Simulation summary

Compound	Symmetry	System	Method	Remark	Formation energy [eV]
Hg₂ZnO₃	Cmc2₁	neutral vacancy on the Zn sublattice (VZn), 36-site supercell, all Δμ = 0 relative to the elemental phases	PBEsol	-	5.5
NbWSi₃C₅	P3m1	neutral vacancy on the C sublattice (VC) (site 4 of 5), 40-site supercell, all Δμ = 0 relative to the elemental phases	HSE06	doubtful: it includes the strain energy of another functional's geometry	0.2
Zr4CoCu3	Pmm2	neutral Zr vacancy (next to 7 Cu), 32-atom cell, from the pure elements	SevenNet-l3i5 (machine-learned potential)	-	2.0
ordered Cd₂Sn₂.₅Ge₀.₅O₈	P-1	neutral vacancy on the Cd sublattice (VCd) (site 2 of 2), 26-site supercell, all Δμ = 0 relative to the elemental phases	r2SCAN	-	5.7
Y₅Sc₃As₈	R-3m	neutral vacancy on the Y sublattice (VY) (site 2 of 3), 32-site supercell, all Δμ = 0 relative to the elemental phases	r2SCAN	-	6.9
Ti5In3	P63/mcm	neutral N interstitial, 32-atom cell, In-rich	LDA	doubtful: it includes the strain energy of another functional's geometry	-5.2
In₂BPAs₂	Imm2	neutral vacancy on the B sublattice (VB), 30-site supercell, all Δμ = 0 relative to the elemental phases	r2SCAN	-	-0.6
Hf₃RhCoCuAl₃	P-6	neutral Rh on the Al site (RhAl), 27-site supercell, all Δμ = 0 relative to the elemental phases	MS0	doubtful: it includes the strain energy of another functional's geometry	0.0
Ba₈Bi₅Se	I-4	neutral vacancy on the Bi sublattice (VBi) (site 1 of 2), 28-site supercell, all Δμ = 0 relative to the elemental phases	r2SCAN	-	1.4
YGaF₆	Fm-3m	neutral vacancy on the F sublattice (VF), 32-site supercell, all Δμ = 0 relative to the elemental phases	r2SCAN	-	6.2
La₄AsTe₇	P-4m2	neutral Te self-interstitial (Teᵢ), 24-site supercell, all Δμ = 0 relative to the elemental phases	PBEsol	-	3.6
MgScPt₄Si₂	Amm2	neutral vacancy on the Si sublattice (VSi) (9-fold site), 24-site supercell, all Δμ = 0 relative to the elemental phases	mBEEF	doubtful: it includes the strain energy of another functional's geometry	2.4
NbOCl2Br	C2	neutral O vacancy, 30-atom cell, from the pure elements	vdW-DF-cx	doubtful: it includes the strain energy of another functional's geometry	5.0
ordered ZnIn₁.₅Al₀.₅O₄	R-3m	neutral vacancy on the Zn sublattice (VZn), 28-site supercell, all Δμ = 0 relative to the elemental phases	r2SCAN	-	6.7
Hf₆C₅	R-3m	neutral vacancy on the C sublattice (VC) (5-fold site), 33-atom host supercell, C-rich regime	r²SCAN+SOC	doubtful: it includes the strain energy of another functional's geometry	0.6
spinel CdIn₂Se₄	-	neutral In on the Cd site (InCd), 28-site supercell, all Δμ = 0 relative to the elemental phases	PBEsol	-	0.5
ZrTa₃V₈	P3m1	neutral vacancy on the vanadium sublattice (v(V)) (site 1 of 4), 36-site supercell, all Δμ = 0 relative to the elemental phases	HSE06	doubtful: it includes the strain energy of another functional's geometry	2.8
Pt5Cu	P4/mmm	neutral Cu vacancy, 24-atom cell, Pt-rich	HSE06	doubtful: it includes the strain energy of another functional's geometry	1.3
Ca3Au2AgIn3	P31m	neutral Au-on-In antisite, 27-atom cell, from the pure elements	OFR2	doubtful: it includes the strain energy of another functional's geometry	-0.1
LiBa3Ta2O9	P-3m1	neutral Ba vacancy (site 1 of 2), 30-atom cell, from the pure elements	SevenNet-0 (machine-learned potential)	-	9.1
ordered Co₂Si₀.₅Ge₀.₅	Pmc2₁	neutral Ge on the Co site (GeCo) (next to 8 Co, 2 Ge and 3 Si), 24-site supercell, all Δμ = 0 relative to the elemental phases	PBEsol	-	1.5
In₆Se₃S₂	C2/m	neutral vacancy on the In sublattice (VIn) (next to 3 S), 33-site supercell, all Δμ = 0 relative to the elemental phases	LDA	doubtful: it includes the strain energy of another functional's geometry	0.7
Y₂Ni₄AuAs₃	P-4m2	neutral vacancy on the Y sublattice (VY), 30-site supercell, all Δμ = 0 relative to the elemental phases	r2SCAN	-	4.2
Rb2AsOF5	I4mm	neutral O vacancy, 36-atom cell, from the pure elements	MACE-MPA-0+D3(BJ) (machine-learned potential)	-	1.6
W2Mo2S5Te3	P3m1	neutral Te vacancy (site 3 of 3), 48-atom cell, from the pure elements	LDA	doubtful: it includes the strain energy of another functional's geometry	2.1
Mg₄Ag₃Sn	R-3m	neutral Mg on the Sn site (MgSn), 32-site supercell, all Δμ = 0 relative to the elemental phases	TM	doubtful: it includes the strain energy of another functional's geometry	0.5
Ga4Al3N3P4	Cm	neutral N vacancy (next to 1 Al and 3 Ga), 42-atom cell, from the pure elements	LDA	doubtful: it includes the strain energy of another functional's geometry	3.1
Mg₂InVO₆	R3	neutral vacancy on the vanadium sublattice (v(V)), 40-site supercell, all Δμ = 0 relative to the elemental phases	PBEsol	-	15.4
Sn2S3Se	P3m1	neutral Se vacancy, 24-atom cell, from the pure elements	rev-vdW-DF2	-	1.2
Ba₂Pt₃PdZn₄	P-4m2	neutral H at an interstitial site (Hᵢ), 30-site supercell, all Δμ = 0 relative to the elemental phases	r²SCAN+SOC	doubtful: it includes the strain energy of another functional's geometry	0.2
Pd₄Cu₃As	I4/mmm	neutral Pd on the Cu site (PdCu) (next to 1 As, 5 Cu and 8 Pd), 32-site supercell, all Δμ = 0 relative to the elemental phases	SevenNet-l3i5 (machine-learned potential)	-	0.2
MgZn6O7	R3m	neutral Zn vacancy (site 5 of 6), 42-atom cell, from the pure elements	HSE06	doubtful: it includes the strain energy of another functional's geometry	7.2